ZrTi5Ge3 [Amm2] by r2SCAN → density of states within about 0.4 eV of the Fermi level 0.662 states/eV per atom, energy of mixing from Zr2Ge and Ti2Ge in the P-62m structure 66.57 meV/atom
Zr8C4N3O [R-3m], neutral vacancy on the nitrogen sublattice (V_{N}), 32-atom supercell, referenced to the pure elements by PBEsol → defect formation energy 3.32 eV
TaTi2O6 [P42/mnm], (001) surface, 17.9 Å film by r2SCAN → surface energy 1.30 J/m²
HfZr2TaSe8 [C2/m], antimony at the selenium position (Sb_{Se}) (site 4 of 4), substitution level 1/16 by rev-vdW-DF2 → density of states within about 0.4 eV of the Fermi level 0.389 states/eV per atom
Y2VIr3 [R-3m] by LDA (remark: doubtful: it includes the strain energy of another functional's geometry) → energy of formation -0.81 eV per atom
SrPdSb [P63/mmc] by HSE06 → density of states within about 0.4 eV of the Fermi level 0.570 states/eV per atom
YCu6O8Cl [Fm-3m] by r²SCAN+rVV10 → density of states within about 0.4 eV of the Fermi level 0.453 states/eV per atom
HfZr2NbTe8 [P-1], neutral tellurium-on-zirconium antisite defect (Te_{Zr}), simulation box of 24 atoms by r2SCAN → density of states within about 0.4 eV of the Fermi level 0.377 states/eV per atom
Mg2Au2Ag [P4/mbm], neutral magnesium-on-silver antisite defect (Mg_{Ag}), simulation box of 30 atoms by r2SCAN → density of states within about 0.4 eV of the Fermi level 0.280 states/eV per atom
MoFe2Pt3 [P4/mmm] by HSEsol → calculated band gap 0.00 eV
HfSeTe [Cm] by HSE06+D3(BJ) → density of states within about 0.4 eV of the Fermi level 0.080 states/eV per atom
Hf4Co7Ge6 [Im-3m], Pt substituting for Ge, 1 in 12 by optB88-vdW (remark: doubtful: it includes the strain energy of another functional's geometry) → substitution energy 0.10 eV
SrCa2Cu2 [P4/mbm], lanthanum at the strontium position (La_{Sr}), substitution level 1/6 by OFR2 (remark: doubtful: it includes the strain energy of another functional's geometry) → substitution energy -0.20 eV
Zr2Ir2CoNiAl2 [P-4m2], neutral vacancy on the cobalt sublattice (V_{Co}), 32-atom supercell, referenced to the pure elements by PET-OMat-S (machine-learned potential) → defect formation energy 0.47 eV
AuSn2Bi (11-20) surface [R3m], 8.5 Å thick by PBEsol → surface energy 0.47 J/m²
CdHg2S3 [Cmc2_1] by PBEsol → volume 25.1 Å³ per atom